Simulation summary

We ran DFT-PBEsol on aphthitalite (NaK3S2O8) ((10-10) biaxial strain, ε = +1.2%) and found that its strain energy is 0.552 meV per atom and its average in-plane stress (tensile positive) is 0.800 GPa.
We ran DFT-PBEsol on Ga2NP (Pm) (-1% biaxial strain in the (100) plane) and found that its strain energy is 2.238 meV per atom and its average in-plane stress (tensile positive) is -2.234 GPa.
When monoclinic ordered Sn0.125Si0.875 (Pm, #6) ((001) biaxial strain, ε = +0.5%) is calculated with DFT-PBEsol, the strain energy is 0.478 meV per atom and the average in-plane stress (tensile positive) is 0.824 GPa.
When trigonal GaSrGeH (P3m1, #156) ((10-10) biaxial strain, ε = -1%) is calculated with DFT (r2SCAN), the strain energy is 1.730 meV per atom and the average in-plane stress (tensile positive) is -1.183 GPa.
When tetragonal ordered Hf0.75Zr0.25O2 (P-42m, #111) (uniaxially strained by +2% along [001]) is calculated with DFT (LDA), the strain energy is 4.126 meV per atom and the uniaxial tensile stress (negative in compression) is 6.431 GPa.
We ran DFT (r2SCAN) on orthorhombic GaInAsSb (Pmm2, #25) ((010) biaxial strain, ε = +0.75%) and found that its strain energy is 1.073 meV per atom and its average in-plane stress (tensile positive) is 0.820 GPa.
We ran GFN1-xTB (tight binding) on monoclinic VTi2CrC4 (C2/m, #12) ((100) biaxial strain, ε = -1.6%) and found that its strain energy is 4.397 meV per atom and its average in-plane stress (tensile positive) is -6.996 GPa.
We ran SevenNet-0 (machine-learned potential) on rhombohedral GaInS3 (R3c, #161) (shear strain of +1.5% between the [11-20] and [1-100] directions) and found that its strain energy is -0.417 meV per atom and its shear stress τ is 0.014 GPa.
We ran SevenNet-l3i5 (machine-learned potential) on cubic SnTi3 (Pm-3m, #221) (uniaxially strained by +0.75% along [001]) and found that its strain energy is 0.122 meV per atom and its uniaxial tensile stress (negative in compression) is 0.292 GPa.
We ran PET-MAD-S 1.6 (machine-learned potential) on cubic potassium hexabromostannate ((110) biaxial strain, ε = -0.5%) and found that its strain energy is 0.150 meV per atom and its average in-plane stress (tensile positive) is -0.148 GPa.
We ran DFT-PBEsol on Sr2ZrSnO6 (I4/m) (+0.75% biaxial strain in the (001) plane) and found that its strain energy is 1.201 meV per atom and its average in-plane stress (tensile positive) is 2.094 GPa.
We ran revPBE on a sheet of WMoS4 (+3.2% uniaxial strain along a shortest lattice vector) and found that its strain energy is 10.58 meV per atom and its 2D uniaxial stress σ (positive in tension) is 3.557 N/m.
We ran GFN1-xTB (tight binding) on orthorhombic ordered Sn0.5Ge0.25Si0.25 (Pmm2, #25) ((001) biaxial strain, ε = -0.5%) and found that its strain energy is 0.362 meV per atom and its average in-plane stress (tensile positive) is -0.379 GPa.
When trigonal ordered InAs0.5P0.5 (P3m1, #156) (under biaxial strain of +2% in the (0001) plane, other dimensions fixed) is calculated with GFN1-xTB (tight binding), the strain energy is 8.670 meV per atom and the average in-plane stress (tensile positive) is 2.453 GPa.
We ran MACE-MPA-0 (machine-learned potential) on orthorhombic GaTiSb (Fdd2, #43) (under biaxial strain of +2.4% in the (010) plane, other dimensions fixed) and found that its strain energy is 10.27 meV per atom and its average in-plane stress (tensile positive) is 3.462 GPa.
When monoclinic AgAu5 (P2/m, #10) (under biaxial strain of +2.4% in the (001) plane, other dimensions fixed) is calculated with DFT-PBE (remark: doubtful), the strain energy is 16.15 meV per atom.
We ran MACE-MPA-0 (machine-learned potential) on ScIn2GaO6 (R3) (+2.4% biaxial strain in the (0001) plane) and found that its strain energy is 13.21 meV per atom and its average in-plane stress (tensile positive) is 7.167 GPa.
When W2MoSi6 (C2/m) (+0.5% biaxial strain in the (001) plane) is calculated with DFT-PBEsol, the strain energy is 1.075 meV per atom and the average in-plane stress (tensile positive) is 2.668 GPa.
When tetragonal SnPbO2 (P4mm, #99) (uniaxially strained by +1.5% along [110]) is calculated with DFT (LDA), the strain energy is 1.769 meV per atom and the uniaxial tensile stress (negative in compression) is 2.119 GPa.
We ran CHGNet 0.3.0 (machine-learned potential) on monoclinic In3AlSc2Y2N8 (P2, #3) (uniaxial ε_[001] = +1.5%, ε⊥ = 0) and found that its strain energy is 1.843 meV per atom and its uniaxial tensile stress (negative in compression) is 3.069 GPa.
When rhombohedral InCdHg4Sr2 (R-3m, #166) (uniaxially strained by -0.8% along [1-100]) is calculated with PET-MAD-S 1.6 (machine-learned potential), the strain energy is 0.095 meV per atom and the uniaxial tensile stress (negative in compression) is -0.178 GPa.
When PtNi3Al4 (P4/mmm) (+0.8% biaxial strain in the (001) plane) is calculated with DFT-PBEsol (remark: doubtful: it includes the strain energy of another functional's geometry), the strain energy is 1.561 meV per atom.
When rhombohedral NbTaLiAgO6 (R3, #146) (uniaxially strained by -1% along [0001]) is calculated with MACE-MPA-0 (machine-learned potential), the strain energy is 0.553 meV per atom and the uniaxial tensile stress (negative in compression) is -1.476 GPa.
When monoclinic ZnAuP3 (C2/m, #12) (uniaxially strained by +3% along [100]) is calculated with SevenNet-0 (machine-learned potential), the strain energy is 2.990 meV per atom and the uniaxial tensile stress (negative in compression) is 1.714 GPa.
When an atomically thin sheet of WS2 (tungsten disulfide) (uniaxially strained by +4.5% along a shortest lattice vector, transverse dimensions unchanged) is calculated with rSCAN, the strain energy is 25.29 meV per atom and the 2D uniaxial stress σ (positive in tension) is 5.945 N/m.
When an atomically thin sheet of InTe (indium monotelluride) (biaxial strain ε∥ = +2%) is calculated with PW91, the strain energy is 4.230 meV per atom and the average in-plane stress (tensile positive) is 0.986 N/m.
We ran DFT (r2SCAN) on orthorhombic Nb2TaZr2N5 (Imm2, #44) (uniaxially strained by +1% along [100]) (remark: doubtful) and found that its strain energy is 0.988 meV per atom.
We ran MACE-MPA-0+D3(BJ) (machine-learned potential) on wurtzite CdSe (P63mc) (+3% uniaxial strain along [11-20]) and found that its strain energy is 2.470 meV per atom and its uniaxial tensile stress (negative in compression) is 0.907 GPa.
We ran PET-MAD-S 1.6 (machine-learned potential) on HfMgZn4 (Pmma) (+0.75% biaxial strain in the (001) plane) and found that its strain energy is 0.896 meV per atom and its average in-plane stress (tensile positive) is 1.163 GPa.
When SiO2 (P3121) (+3.6% biaxial strain in the (0001) plane) is calculated with PET-OMAD-S (machine-learned potential), the strain energy is 8.018 meV per atom and the average in-plane stress (tensile positive) is 2.640 GPa.
When monoclinic BiCo2AuO4 (C2/m, #12) (under biaxial strain of -3% in the (001) plane, other dimensions fixed) is calculated with PET-OMat-S (machine-learned potential), the strain energy is 29.41 meV per atom and the average in-plane stress (tensile positive) is -13.46 GPa.
When GeSi3O8 (C2) (+2.4% uniaxial strain along [010], other dimensions held) is calculated with rigid-ion Morse (force field), the strain energy is 1.181 meV per atom and the uniaxial tensile stress (negative in compression) is 1.087 GPa.